reaction Ru(EtCp)(dmpd)* → Ru(dmpd)* + (EtCp)* on Ru(10-15) precovered with 5.9 NH per nm², 1.69 nm² cell, dmpd: 2,4-dimethylpentadienyl / harmonic transition-state theory on rev-vdW-DF2 (remark: this method missed its lab check on clean surfaces' barriers; the barrier may be far too high, as the path may not begin at the reactant's lowest pose; the saddle has no imaginary mode on a rigid slab; the layer rearranges into a higher form than its reference, and a lower one may exist; the search may have missed a lower arrangement of the layer; may be too fast, as any rise to the separated fragments isn't counted) / log10(reaction probability per collision from the gas) at 300 °C, site blocking by the layer ignored 0.0